Compound	Space group	Case	Method	Electronic density of states near the Fermi level (within about 0.2 eV) [states/eV per atom]
ScNbCo4	F-43m	-1% biaxial strain in the (110) plane	SCAN	1.223
Z-phase CrNbN	-	-	hybrid DFT (HSE06)	0.299